DFT results

At the PET-OMat-S (machine-learned potential) level, Pt2FeSi in Fmmm shows a formation energy of -0.44 eV atom⁻¹.

At the DFT-PBEsol level, tetragonal V2Ir3Zn in #123 shows a formation energy of -0.42 eV atom⁻¹.